At the DFT (r2SCAN) level, a Ga atom (bonded to 5 O; to 4 O without the defect; 3.90 Å from the defect) at an O vacancy (charge +2; the missing O was bonded to 3 Ga; nearest metals Ga at 2.1 Å, Ga at 2.4 Å, Ga at 3.0 Å, Ga at 3.2 Å and Ga at 3.5 Å) in amorphous Ga₂O₃ (a-Ga₂O₃) (remark: such values missed their lab check; a learned potential made the glass; the structure isn't a minimum in HSE06; includes a lasting rearrangement of the glass) shows a ⁷¹Ga QCC (C_Q) of 31.9 MHz and an electric field gradient asymmetry parameter of 0.25.
According to DD-PBE0 on r2SCAN+rVV10 geometries, an anatase TiO₂ supercell of 8 formula units with 1 Y and 1 Ta substituting for Ti (most stable arrangement identified, P1 cell fully relaxed at 0 GPa) (remark: not checked against measurements) has a theoretical E_gap of 3.7 eV.
According to RPBE, H diffusion along the Σ7 (321)[-111] symmetric tilt grain boundary in fcc Rh (remark: the same calculation in r2SCAN missed its lab check) has a segregation energy relative to the most stable site in bulk Rh (negative = favourable) of -0.21 eV.
According to r2SCAN with HSE06 band edges, Cd on a lattice site in diamond (C) (remark: a charge may not be stable; the host's gap may be too narrow) has a double donor level (+2/+1) above Ev of 0.13 eV and a double donor level (+2/+1) below Ec of 5.17 eV.
At the ωB97M-V without VV10//ωB97X-D3(BJ) level, gaseous Cr(CO)6 (name: hexacarbonylchromium) (remark: not checked against measurements) shows an α_iso (static, electronic) of 18.4 Å^3.
At the DFT (PBEsol) level, polar orthorhombic (Pca21) Hf₀.₅Zr₀.₅O₂ with Ce on 12.5% of the cation sites (single-domain (001) epitaxial film at +2% in-plane biaxial strain, single Hf₁₄Zr₁₄Ce₄O₆₄ SQS, 1 ∥ long axis, 3 ∥ polarization defined relative to the fluorite phase) (remark: not checked against measurements) shows an elastic stiffness constant C11 of 237 GPa, an elastic stiffness constant C22 of 345 GPa, an elastic stiffness constant C33 of 330 GPa, an elastic stiffness constant C23 of 114 GPa, an elastic stiffness constant C13 of 78 GPa and an elastic stiffness constant C12 of 81 GPa.
At the rev-vdW-DF2 level, O adsorbed on Ru(0001) (1.7 O/nm², most stable site) (remark: this method missed its lab check on pure metals) shows an E_ads(O) vs. H₂O(g) − H₂(g) (exothermic if < 0) of -0.66 eV.
According to B2GP-PLYP-D3(BJ)//ωB97X-D3(BJ), gaseous WF5(OtBu) (name: (tert-butoxo)pentafluorotungsten) (remark: not checked against measurements) has a first vertical ionization energy of 11.85 eV, a vertical electron affinity EA_v of 1.61 eV, an EA (adiabatic) of 2.20 eV and an E(neutral) − E(anion) at the anion's equilibrium geometry of 2.73 eV.
At the hybrid DFT (HSE06) level, substitutional hydrogen on an oxygen site, H_O, in amorphous indium gallium zinc oxide (In:Ga:Zn = 5:1:3) (mean of 5 sites with 3 In + 1 Zn neighbors, EF = E_CBM, relative to ½O₂ and ½H₂) (remark: a learned potential made the glass; not checked against measurements) shows an E_f (q = +1) of 2.72 eV.
According to DFT (r2SCAN), an O atom (bonded to 4 In; 2.88 Å from the defect) at an O vacancy holding one H (charge +1; as H on metal; the missing O was bonded to 3 In and 1 Ga; nearest metals Ga at 1.7 Å, In at 2.3 Å, In at 2.6 Å, In at 2.7 Å and In at 3.3 Å) in amorphous InGaZnO_x (In/Ga/Zn molar ratio 3/1/1) (remark: not checked against measurements; a learned potential made the glass; without the cell's charged background, about 0.2 eV higher per unit of positive charge; with the core hole its sign may differ) has an initial-state O 1s binding energy relative to the average for oxygen in the defect-free film of 0.48 eV and an O 1s binding energy shift without final-state effects, relative to the same atom in the absence of the defect of 0.09 eV.
At the ωB97M-V//ωB97X-D3(BJ) level, gaseous InCl3(NMe3) (name: trichloro(trimethylamine)indium) (remark: not checked against measurements) shows a first vertical ionization energy of 10.80 eV, an IE_ad (cation made up of loosely associated fragments) of 8.95 eV, an EA (adiabatic) of 1.31 eV and an E(neutral) − E(anion) at the anion's equilibrium geometry of 2.49 eV.
According to DD-PBE0 + transition-state theory with r2SCAN prefactors, hydrogen interstitial (H_i) in amorphous In-Zn oxide with In:Zn = 2:1 (structure 8, 168 atoms per cell) (remark: a learned potential made the glass; the activation energy is too high, to judge by measurements; corrected for the glass's own relaxation) has a log10 of the defect diffusivity in cm²/s, charge +1, 100 °C of -17.9, a log10 of the defect diffusivity in cm²/s, charge +1, 200 °C of -14.3, a log10 of the defect diffusivity in cm²/s, charge +1, 300 °C of -11.9 and a log10 of the defect diffusivity in cm²/s, charge +1, 400 °C of -10.3.
At the DFT (r2SCAN) level, migration of the Te_Si–Vac_Si pair in diamond cubic Si (Fd3̄m) (path: the lowest for long-range travel, charge 0) (remark: a change of spin could lower the barrier; this method missed its lab check) shows a lowest eigenvalue of the saddle-point elastic dipole tensor relative to the orientation-averaged ground state (positive for lattice expansion) of -13.9 eV, an intermediate principal value of the saddle-point elastic dipole tensor relative to the orientation-averaged ground state (positive = expansive) of -3.6 eV and a largest principal value of the saddle-point elastic dipole tensor relative to the orientationally averaged ground-state dipole tensor (positive for lattice expansion) of 0.6 eV.
At the HSE06 on r2SCAN+rVV10 geometries level, lanthanum replacing hafnium paired with a vacancy of oxygen at the 180-degree domain wall on (010) in polar orthorhombic (Pca21) HfO₂ (with tetragonal displacements inverted across the wall and no slip of the polar layers, giving local Pbca order, defect associate of charge +1 occupying (0, 0, 0) and (0.25, -0.25, 0.25) in reduced coordinates of the nonpolar parent, 3-fold coordinated oxygen site, 53 Å² of wall per associate) (remark: not checked against measurements; the defect's form is only metastable; uncorrected for its images' field, which can attract the wall) shows a binding energy of the defect to the domain wall, positive for attraction of 0.063 eV and an abs(ΔE) between the two domains of 0.002 eV.
At the transition-state theory on rev-vdW-DF2//r2SCAN+rVV10 level, the reaction C6H15Si* + H2 → C6H16Si + H* at a full inhibitor layer of butyl(dimethylamino)dimethylsilane (bound by SiMe2(nBu)(NMe2) + H* → SiC6H15* + C2H7N; 0.7 per nm²) on methylated amorphous SiO2 (a model of SiOCH), with 2.8 Si-CH3 and 1.4 OH per nm² (1.45 nm² cell, gas at 10 Pa) (remark: r2SCAN+rVV10 missed its lab check on layers' densities and losses; one patch of a glass that a learned potential made; the slab may have a lower form) shows an Arrhenius activation energy Ea with the adsorbed state as initial state, T = 250 °C of 2.48 eV, a log10 of the rate constant from the adsorbed state in s⁻¹ at 250 °C of -15.7, a log10 kr (reverse reaction, kr in s⁻¹) at 250 °C of -1.2 and a log10 γ (γ = reaction probability per collision) at 250 °C of -26.8.
According to r2SCAN-D4//ωB97X-D3(BJ), the gas-phase dissociative ionization e⁻ + SiH2(NMe2) → SiH2⁺ + NMe2 + 2 e⁻ (remark: not checked against measurements) has a thermochemical threshold at 0 K of 11.97 eV.